Zn₃(VO)₂(PO₄)₄ (space group Fmm2); r2SCAN shifted to the HSE06 gap; refractive index at 589 nm (along a): 1.86; refractive index at 589 nm (along b): 1.92; refractive index at 589 nm (along c): 1.82
ZrCoSi (space group Pnma); r2SCAN; elastic constant (C11): 303 GPa; elastic constant (C12): 82.5 GPa; elastic constant (C13): 117 GPa; elastic constant (C22): 241 GPa; elastic constant (C23): 144 GPa; elastic constant (C33): 265 GPa
Tl₂AgSbSe₄ (space group C2); r2SCAN+rVV10; mean Bader charge (Tl): 0.57 e; mean Bader charge (Ag): 0.34 e; mean Bader charge (Sb): 1.15 e; mean Bader charge (Se): -0.66 e
K2VO2(PO4) (space group P21/c); r2SCAN; elastic constant (C44): 16.1 GPa; elastic constant (C55): 14.4 GPa; elastic constant (C66): 14.3 GPa; elastic constant (C15): -2.9 GPa; elastic constant (C25): -0.2 GPa; elastic constant (C35): -4.2 GPa
CaCu₃MnRu₃O₁₂ (space group R-3); r2SCAN+U; electrons per atom (filled shells, Cu 3d): 9.2; band centre from the Fermi level (filled shells, Cu 3d): -4.54 eV; electrons per atom (filled shells, Mn 3d): 4.9; band centre from the Fermi level (filled shells, Mn 3d): -4.16 eV; electrons per atom (filled shells, Ru 4d): 5.8; band centre from the Fermi level (filled shells, Ru 4d): -4.28 eV
C₄H₄N₄O₈ (space group P-1); r2SCAN+rVV10; distance to the next valence band: 0.00 eV
Ac3Cu2AmO8 (space group P4mm); HSE06; calculated band gap: 0.00 eV
NiPt(NH3)4(C2O4)2·4H2O (space group I222); r2SCAN+U+rVV10 shifted to the HSE06 gap; refractive index at long wavelengths: 1.60; electronic permittivity: 2.56; refractive index at 589 nm: 1.62; birefringence at long wavelengths: 0.176; birefringence at 589 nm: 0.189; Abbe number: 48
Fe₄NiPt (space group Pmmm); r2SCAN; permittivity at 633 nm (ε1): -2.6; permittivity at 633 nm (ε2): 23
TaVCrRu (space group P4mm); r2SCAN; unscreened plasma energy of free electrons: 3.86 eV; least unscreened plasma energy over polarisations: 3.58 eV; lowest plasmon: 11.33 eV; sunlight absorbed by an opaque piece: 38 %; daylight through a 10 nm film: 14 %; width of hyperbolic range: 0.00 eV
Ta₁₀W (space group C2/m); r2SCAN; mean Bader charge (Ta): 0.10 e; mean Bader charge (W): -0.96 e
C₁₄H₂₈N₂O₈ (space group P-1); HSE06; calculated least direct gap: 6.59 eV; calculated band gap with spin-orbit coupling: 6.54 eV
Ca4Zn2In (space group R-3m); r2SCAN; field gradient Vzz (Zn): -0.83 ×10²¹ V/m²; field gradient's asymmetry (Zn): 0.00; quadrupole coupling size (Zn): 2.44 MHz; highest NQR line (Zn): 0.733 MHz; field gradient Vzz (In): -0.66 ×10²¹ V/m²; field gradient's asymmetry (In): 0.00
alpha-PbO2-type SnO2 (space group Pbcn), 119Sn Mössbauer spectrum; r2SCAN; isomer shift against CaSnO3 or SnO2 (Sn): 0.05 mm/s; quadrupole splitting (Sn): 0.24 mm/s; field gradient Vzz (Sn): -2.74 ×10²¹ V/m²; field gradient's asymmetry (Sn): 0.66
MgC₂O₄·2H₂O (space group Fddd); r2SCAN+rVV10 shifted to the HSE06 gap; refractive index at 589 nm (along a): 1.66; refractive index at 589 nm (along b): 1.41; refractive index at 589 nm (along c): 1.54
KBeP (space group C2/m); r2SCAN; formation energy: -0.59 eV per atom